Simulation summary

r2SCAN predicts that the 151Eu Mössbauer spectrum of Eu2NH (R-3m) has a Eu Mössbauer isomer shift with respect to EuF3 of -6.2 mm/s, a Eu quadrupole coupling constant of 4.12 mm/s, a Eu-site Vzz of 3.28 ×10²¹ V/m² and a ηQ(Eu) of 0.00.
r2SCAN+rVV10 gives K6Po2O (P-3m1) a formation energy per atom of -1.15 eV atom⁻¹.